W(110) (clean surface), reaction SiH3(NSi2H6) → SiH2(NSi2H6)* + H* at a full inhibitor layer of aniline (bound by aniline → C6H6N* + ½ H2; 2.7 per nm²), slab cell with a surface area of 1.48 nm² | r2SCAN+rVV10 (remark: not checked against measurements; the inhibitors move aside, over an unknown barrier) | ΔE<sub>r</sub> for forming the adsorbed products from the non-interacting reactants: -2.54 eV
Cu(111) (clean surface), reaction Ru(tmm)(CO)3 → Ru(tmm)(CO)2* + CO* (Ru(tmm)(CO)3 = tricarbonyl(trimethylenemethane)ruthenium) at a full inhibitor layer of isopropanol (bound by iPrOH → C3H7O* + ½ H2; 3.4 per nm²), less one molecule per cell,, slab cell with a surface area of 1.48 nm² | rev-vdW-DF2//r2SCAN+rVV10 (remark: not checked against measurements; the inhibitors move aside, over an unknown barrier; the top may be a constrained point on the way into the layer) | transition-state level, with the zero of energy at the separated reactants: 0.39 eV | transition-state destabilization by the inhibitor (positive if raised), inhibited minus uninhibited surface at their respective best sites: 0.44 eV
amorphous HfO<sub>2</sub> with 6.7×10¹⁴ OH/cm², trimethylindium adsorbed on a full inhibitor layer of aniline (bound by aniline + OH* → C6H6N* + H2O; 4.2 per nm²), slab cell with a surface area of 1.19 nm² | r2SCAN+rVV10 (remark: not checked against measurements; one patch of a glass that a learned potential made) | adsorption energy of the intact molecule, negative when bound: -0.67 eV
bare Ru(0001), (cyclopentadienyl)tris(dimethylamido)hafnium adsorbed on a full inhibitor layer of butyltrihydroxysilane (bound by Si(nBu)(OH)3 → SiC4H11O3* + ½ H2; 5.1 per nm²), 1.57 nm² cell, gas at 10 Pa | transition-state theory on rev-vdW-DF2//r2SCAN+rVV10 (remark: not checked against measurements; with estimated vibrations) | lg θ<sub>eq</sub> for molecular adsorption at 250 °C, with no reactions considered: -9.9
(101)-oriented α-cristobalite SiO<sub>2</sub> with surface Si–H species at an areal density of 4.9 nm⁻², reaction Si-H* + Hf(MeCp)2Me(OMe) → Si-Hf(MeCp)2(OMe)* + CH4 (Hf(MeCp)2Me(OMe) = methoxo(methyl)bis(methylcyclopentadienyl)hafnium), 1.63 nm² slab cell, gas phase at 10 Pa | transition-state theory on ωB97M-V//r2SCAN+rVV10 (remark: r2SCAN+rVV10 missed its lab check on sticking probabilities; with estimated vibrations) | log10 of the forward rate constant from the adsorbed state (s⁻¹) at 250 °C: -8.8
bare (100) face of TiN, reaction [C4H9S]* + RuCpEt(CO)2 → [C4H9S]Ru(C5H5)Et(CO)* + CO (RuCpEt(CO)2 = dicarbonyl(cyclopentadienyl)(ethyl)ruthenium) at a full inhibitor layer of butanethiol (bound by BuSH → C4H9S* + ½ H2; 5.6 per nm²), less one molecule per cell,, 1.78 nm² slab cell, gas phase at 10 Pa | transition-state theory on rev-vdW-DF2//r2SCAN+rVV10 (remark: not checked against measurements; a higher saddle may lie on the way; from a constrained structure, not a true saddle; its electronic state is in doubt; other bonds change too; the reference layer relaxed to a lower form; with estimated vibrations) | log10(k_−1/s⁻¹) for the reverse step at 250 °C: 3.2